Within DD-r2SCAN, silicon on the nitrogen site adjacent to silicon-site boron in β-Si$_3$N$_4$ in P6$_3$/m, hexagonal (N site with 3 Si ligands, mean bond length 1.73 Å, net spin moment 1 μB when the charge is +1 and 0 μB when it is 0) (remark: the same atoms are lower as another defect; such barriers missed their lab check, and real ones can be far lower) is found to have an E$_b$ (Marcus), hole capture, q = 0 of 0.31 eV.
An O atom (bonded to 1 In and 2 Ga; 3.05 Å from the defect) at interstitial H (charge -1; as a hydroxyl; nearest metals In at 2.5 Å, In at 2.7 Å, In at 2.7 Å, In at 2.7 Å and In at 2.8 Å) in amorphous In-Ga-O with In:Ga = 2:1 was studied in LAK on r2SCAN geometries (remark: such values missed their lab check; a learned potential made the glass; metals trap two of the electrons, and in HSE06 such forms are almost never as stable as charge +1; includes a lasting rearrangement of the glass), where its C_Q(¹⁷O) equals 4.54 MHz.
Within LAK with a full core hole on r2SCAN geometries, an O atom (of a hydroxyl; neighbours Ga at 1.86 Å (which has 4 O), Zn at 2.02 Å (5 O); H at 0.969 Å; 0.97 Å from the defect) at interstitial H (charge +1; as a hydroxyl; nearest metals Ga at 2.3 Å, Zn at 2.5 Å, Ga at 2.5 Å, Ga at 2.5 Å and Zn at 2.8 Å) in amorphous In-Ga-Zn-O (In:Ga:Zn = 1:4:1) (broadening = 1 eV, energy calibrated to expt. ZnO peak) (remark: not checked against measurements; a learned potential made the glass) is found to have an oxygen K-edge photoabsorption cross section at peak 1 of 3 of 1.65 Mb, a σ$_{peak}$ (O K-edge, 2nd of 3 peaks) of 0.73 Mb and a peak absorption cross section σ$_{peak}$ at the oxygen K edge (3rd peak out of 3) of 0.65 Mb.
An O atom (bonded to 2 Ga and 1 Zn at 1.85 to 1.97 Å) in amorphous Ga-Zn-O with Ga:Zn = 2:1 (defect-free, melt-quenched sample 5) was studied in HSE06 on r2SCAN geometries (remark: such values missed their lab check; a learned potential made the glass), where its C_Q(¹⁷O) equals 5.38 MHz.
Within r2SCAN on HSE06 geometries, oxygen-site nitrogen adjacent to tin-site gallium in rutile SnO$_2$ (charge -1, spin 1/2, about C2v symmetry, nucleus: Sn with 6 O at 2.04 to 2.07 Å, 4.76 Å from the atom with the most spin) is found to have a spin density integrated over the atom's Voronoi cell of -0.001 electrons.
Within r2SCAN meta-GGA, V_Ga near the interface of pseudomorphic Al$_{0.5}$Ga$_{0.5}$N on GaN(0001) (interface 1: Ga-polar GaN(0001) against Al$_{0.5}$Ga$_{0.5}$N, site 3.6 Å into GaN with 4 N neighbours) (remark: one site in one model; the defect moves or rebonds away from this site; includes a wider rearrangement of the stack; the same calculation in HSE06 missed its lab check) is found to have an effective correlation energy U (negative for negative-U behavior), charge state +3 of 0.77 eV.
A vacancy on the oxygen sublattice adjacent to oxygen-site sulfur in β-Ga$_2$O$_3$ in C2/m, monoclinic (3-fold Ga-coordinated O site (mean distance 1.91 Å) and 3-fold Ga-coordinated O site (mean distance 1.91 Å), total magnetic moment 1 μB for q = +1 and 0 μB for q = 0, metastable configuration for q = 0) was studied in HISS (remark: one charge is never the lowest (negative U); one vibration describes it poorly; such values missed their lab check), where its Huang–Rhys factor S for relaxation in charge state +1 from the geometry of charge state 0 equals 67, its ħω_eff, charge state q = +1, along the +1/0 configuration coordinate equals 27 meV, its Huang–Rhys factor S for relaxation in charge state 0 from the geometry of charge state +1 equals 53 and its ħω_eff, charge state q = 0, along the +1/0 configuration coordinate equals 24 meV.
Within PBEsol on HSE06 geometries, Ag on Si's site in 4H-SiC in P63mc (4H polytype, charge +1, spin 1, on the hexagonal site of Si, about C1 symmetry, nucleus: C with 4 Si at 1.88 to 1.89 Å, 2.9 Å from the atom with the most spin, mean of 2 alike) is found to have an isotropic HFCC for ¹³C of 5.63 MHz, a dipolar ¹³C hyperfine coupling constant T (A∥ = a$_{iso}$ + 2T) of 2.18 MHz and a spin density integrated over the atom's Voronoi cell of 0.041 electrons.
An In atom (bonded to 6 O at 2.14 to 2.41 Å) in amorphous In-Ga-Zn-O (In:Ga:Zn = 2:1:2) (defect-free, melt-quenched sample 6) was studied in r2SCAN meta-GGA (remark: such values missed their lab check, which had only other elements; a learned potential made the glass), where its ¹¹⁵In NQCC (C_Q) equals -143 MHz and its electric field gradient asymmetry parameter equals 0.85.
Within harmonic transition-state theory on optB88-vdW//rev-vdW-DF2, the reaction AlI3* → AlI2* + I* on Al-terminated γ-TiAl(110) precovered with 17.5 F per nm² (slab cell with a surface area of 1.37 nm²) (remark: the same calculation in rev-vdW-DF2 missed its lab check on clean surfaces' barriers; the surface itself rearranges; the layer rearranges into a higher form than its reference, and a lower one may exist; it may split as it lands; the layer has a lower arrangement that the search missed; the layer rearranges into a lower form than its reference; the search may have missed a lower arrangement of the layer; may include a further rebuilding of the surface; the path may rise further; only an estimate, as no saddle converged; may be too fast, as any rise to the separated fragments isn't counted) is found to have a log10 k$_{fwd}$ (s⁻¹) at 200 °C of 6.4, a log10 k$_{fwd}$ (s⁻¹) at 300 °C of 7.4 and a log10 k$_{fwd}$ (s⁻¹) at 400 °C of 8.1.
Hafnium-site scandium adjacent to hafnium-site magnesium in baddeleyite-type HfO$_2$ (charge 0, spin 1/2, about C1 symmetry, nucleus: Mg with 7 O at 2.00 to 2.44 Å, part of the defect, 2.44 Å from the atom with the most spin) was studied in HSE06 hybrid DFT, where its spin density integrated over the atom's Voronoi cell equals 0.002 electrons.
Within TASK, Zn substituting for Al near the a-Al$_2$O$_3$/a-InGa$_3$Zn$_2$O$_8$ interface (within a-Al$_2$O$_3$, 2.0 Å beyond interface 2, first shell of 4 O) (remark: one site in one model; involves a charge at which the stack's own anions bond to each other; not converged with the cell's size; the same calculation in HSE06 missed its lab check) is found to have an E$_t$ − E$_v$ (+1/-1), a-InGa$_3$Zn$_2$O$_8$ of 0.38 eV.
Within r2SCAN meta-GGA, a Ga atom (bonded to 4 O; to 5 O without the defect; 3.94 Å from the defect) at interstitial H (charge -1; as a hydroxyl; nearest metals Ga at 2.4 Å, Ga at 2.5 Å, Ga at 2.9 Å, Ga at 3.0 Å and Ga at 3.2 Å) in amorphous Ga-Zn-O with Ga:Zn = 5:1 (remark: such values missed their lab check; a learned potential made the glass; metals trap two of the electrons; includes a lasting rearrangement of the glass) is found to have a nuclear quadrupole coupling constant C_Q of ⁷¹Ga of 22.6 MHz and an electric field gradient asymmetry parameter of 0.47.
An O atom (bonded to 1 In and 2 Ga; 2.32 Å from the defect) at interstitial H (charge -1; as H on metal; nearest metals In at 1.8 Å, In at 2.3 Å, Ga at 2.4 Å, Ga at 2.6 Å and Ga at 2.9 Å) in amorphous In-Ga oxide (In:Ga = 3:1) was studied in r2SCAN meta-GGA (remark: not checked against measurements; a learned potential made the glass; it may ionize in a larger cell; usually not the lowest form at this charge; without the cell's charged background, about 0.2 eV higher per unit of positive charge; with the core hole its sign may differ), where its O 1s XPS binding energy shift (initial-state approximation) referenced to the mean of all O sites in the defect-free film equals -0.28 eV and its initial-state O 1s core-level shift (CLS) from the same atom's binding energy in the pristine structure equals -0.13 eV.
Within r2SCAN on r2SCAN+rVV10 geometries, 2H-MoTe$_2$ (P63/mmc) substitutionally doped with hafnium to 5.4×10²⁰ cm⁻³ (4.17% of the molybdenum sites) (bulk layered crystal, periodic neutral dopants, undoped r2SCAN+rVV10 lattice, site symmetry mm2, no SOC) (remark: not checked against measurements; another form is close in energy, and other methods may prefer it; its carriers are neither clearly free nor bound) is found to have a calculated gap between occupied and unoccupied bands of the doped supercell at the sampled k-points of 0.143 eV.
Within r2SCAN meta-GGA, La on Zr's site next to P on Si's site in ZrSiO4 in I41/amd (charge -2, atom: P with 3 O at 1.56 to 1.58 Å and 1 Si at 2.30 Å, part of the defect) is found to have a QTAIM atomic charge of P in the ground state of 2.31 e.
Within HSE06 on r2SCAN geometries, a Zn atom (neighbours O at 2.01, 2.06, 2.10 and 2.25 Å; H at 1.63 Å; nearest metal Zn at 3.14 Å; 1.63 Å from the defect) at an O vacancy with one H 2.1 Å away (charge -1; as H on metal; the missing O was bonded to 2 In and 2 Zn; the metals nearest to the vacant site are Zn at 1.7 Å, In at 2.0 Å, Zn at 2.3 Å, In at 2.6 Å and Zn at 2.6 Å) in amorphous In-Zn-O with In:Zn = 1:3 (remark: such values missed their lab check; a learned potential made the glass; it may ionize in a larger cell; metals trap two of the electrons, and in HSE06 such forms are almost never as stable as charge +1) is found to have a C_Q(⁶⁷Zn) of -25.4 MHz and an electric field gradient asymmetry parameter of 0.44.
Within rev-vdW-DF2, CH$_3$OH* → CH$_2$OH* + H* on Mo(321) precovered with 3.0 (CH$_3$)$_3$CN/nm² (slab cell with a surface area of 1.67 nm²) (remark: this method missed its lab check on clean surfaces' barriers; the layer has a lower arrangement that the search missed; the layer rearranges into a higher form than its reference, and a lower one may exist; the search may have missed a lower arrangement of the layer) is found to have an E$_a$ from the adsorbed reactant of 0.85 eV and an E$_a$ of the reverse step, with the products adsorbed apart as the reference of 1.64 eV.
Within HSE06 hybrid DFT, copper on a lattice site in Ge (at the measured lattice, charge -2, spin 1/2, about Cs symmetry, nucleus: Ge with 4 Ge at 2.45 Å, 4.09 Å from the atom with the most spin, mean of 3 alike) (remark: probably depends on the cell's size; sensitive to the k-mesh) is found to have a spin density integrated over the atom's Voronoi cell of 0.019 electrons, an atomic s spin population ρ$_s$ (PAW sphere) of 0.002 electrons and an integrated p spin density inside the atomic PAW sphere of 0.011 electrons.
Cleavage through a sheet of Ca on Al sites in the (10-10) plane of AlN in P63mc (wurtzite structure, 1.62 Ca per nm² or 1 per 4 primitive cells of the plane, neutral cell, cut between atomic planes 1.79 Å apart, with Al and N outermost on both sides) was studied in r2SCAN meta-GGA (remark: not checked against measurements), where its change in unrelaxed cleavage energy per Ca atom with respect to the pristine crystal equals -2.32 eV, its critical cleavage stress σ$_c$ for rigid separation equals 40.4 GPa and its relative change in peak traction with respect to the pure crystal equals -9.2 %.
Within HISS, an O vacancy with added H near the interface of amorphous Al2O3 on bixbyite In2O3(001) (5.2 Å into the amorphous Al2O3 from interface 1) (remark: one site in one model; one charge is only metastable; the passivant doesn't stay bonded at the defect; the defect moves or rebonds away from this site; includes a wider rearrangement of the stack; its depth differs with its charge; the same calculation in HSE06 missed its lab check) is found to have an ε(+3/+2) above E$_V$ of bixbyite In$_2$O$_3$ of 6.72 eV.
CH$_2$CHCHC/Rh(100) was studied in RPBE//rev-vdW-DF2 (remark: the same calculation in rev-vdW-DF2 missed its lab check), where its reaction energy of formation from gaseous CH$_4$ and gaseous H$_2$ equals 4.64 eV.
Within r2SCAN meta-GGA, the (001) facet of tetragonal TiO$_2$ (titanium oxide) in P4$_2$/mnm, tetragonal (rutile type, slab thickness 17.7 Å, relaxed in a 1×1 in-plane cell, interplanar spacing across the cut 1.48 Å, both sides terminated by Ti and O, Ti lying 0.33 Å beneath the topmost atom) (remark: may depend on the slab's thickness) is found to have an outward relaxation relative to the bulk-terminated position of -0.24 Å, a lateral atomic relaxation from the bulk-truncated position of 0.00 Å, a Bader effective charge Q of 2.22 e and a minimum Ti-O distance of 1.777 Å.
An O atom (bonded to 1 In and 2 Ga; 3.81 Å from the defect) at interstitial H (charge -1; as H on metal; nearest metals In at 1.8 Å, Ga at 2.3 Å, Ga at 2.5 Å, In at 3.0 Å and In at 3.1 Å) in amorphous In-Ga-O with In:Ga = 1:2 was studied in LAK on r2SCAN geometries (remark: such values missed their lab check; a learned potential made the glass; usually not the lowest form at this charge), where its C_Q(¹⁷O) equals -5.23 MHz.